Computed values

Calculations on MnNaO3Sb (space group P-1) with r2SCAN+U yield a formation energy of -1.73 eV/atom. With HSEsol, we obtain for AsCdCs (space group P4/nmm) a formation energy of -0.50 eV/atom. Calculations on FMnO (space group Pnma) with r2SCAN+U yield a formation energy of -2.28 eV/atom. Calculations on AgBi2K5 (space group R-3m) with r2SCAN+rVV10 yield a formation energy of -0.45 eV/atom. With r2SCANh, we obtain for MnNaO2 (space group I41/amd) a formation energy of -1.95 eV/atom. With PBE, we obtain for NiSeO3 (space group Pnma) a formation energy of -0.71 eV/atom. Measurements on NiSeO3 (phase not stated) find a formation enthalpy of -135.6 kcal/mol (298 K). Calculations on NaLi2BiO4 (space group P2/c) with r2SCAN yield a formation energy of -1.53 eV/atom. With PBE, we obtain for CuLi3O6 (space group C2/m) a formation energy of -0.99 eV/atom. Calculations on Ni2PdF6 (space group P42/mnm) with r2SCAN+U yield a formation energy of -2.00 eV/atom. With r2SCAN, we obtain for Be2MgSb2 (space group P-3m1) a formation energy of -0.04 eV/atom. With r2SCAN+rVV10, we obtain for Bi4Cs2S7 (space group C2/m) a formation energy of -0.77 eV/atom. Calculations on NO2 (space group R-3m) with r2SCAN+D4 yield a formation energy of -0.08 eV/atom. Calculations on nickelphosphide (Ni3P) with PBE yield a formation energy of -0.45 eV/atom. In the lab, it shows a formation enthalpy of -220 kJ/mol. With r2SCAN, we obtain for NaMnInS3 (space group R3m) a formation energy of -1.10 eV/atom. With r2SCAN, we obtain for Cs2Pt3Se4 (space group Fmmm) a formation energy of -0.84 eV/atom. With r2SCAN, we obtain for GaIrMg (space group Pnma) a formation energy of -0.43 eV/atom. Calculations on LuNaO8W2 (space group Cmm2) (no spin) with r2SCAN yield a formation energy of -2.63 eV/atom. With r2SCAN, we obtain for Li3RuZn2 (space group P4/mmm) a formation energy of -0.05 eV/atom. Calculations on CrNiRh (space group P21/m) with r2SCAN yield a formation energy of 0.02 eV/atom. With PBE, we obtain for Mg2MoO4Br2 (space group Amm2) a formation energy of -2.03 eV/atom. Calculations on Br3Mo (space group R-3) with r2SCAN yield a formation energy of -0.79 eV/atom. Experiment gives Br3Mo (phase not stated) a formation enthalpy of -284 kJ/mol (298 K). Calculations on H8Na6V (space group Fm-3m) with r2SCAN yield a formation energy of -0.29 eV/atom. With r2SCAN, we obtain for GdNb2B6 (space group P6/mmm) a formation energy of -0.76 eV/atom. With r2SCAN+rVV10, we obtain for Br2CCu2O3 (space group C2) a formation energy of -0.83 eV/atom. With r2SCAN, we obtain for In2LaMg2Pt (space group Cmcm) a formation energy of -0.61 eV/atom. Calculations on Lu2PbSe4 (space group I41/amd) with HSE06+D3 yield a formation energy of -1.59 eV/atom. With HSE06, we obtain for TlCuTiSe3 (space group Cmcm) a formation energy of -0.82 eV/atom. Calculations on NaNi2O6Sc (space group P21/m) with PBE yield a formation energy of -1.47 eV/atom. With r2SCAN, we obtain for Ba2HgSb2 (space group Cmc21) a formation energy of -1.02 eV/atom. Calculations on BeCl4Li2 (space group I-4) with r2SCANh yield a formation energy of -1.90 eV/atom. Measurements on BeCl4Li2 (phase not stated) find a formation enthalpy of -1320 kJ/mol, or -1.9544 eV/atom (298 K). Calculations on CdLiP7 (space group P321) with r2SCAN yield a formation energy of -0.20 eV/atom. Calculations on Ge5I10Sn2Te2 (space group P-3m1) with r2SCAN+rVV10 yield a formation energy of -0.30 eV/atom.